1. Rh2Si (space group Pnma, No. 62): r2SCAN, from the optical spectrum conduction-electron plasma energy 3.17 eV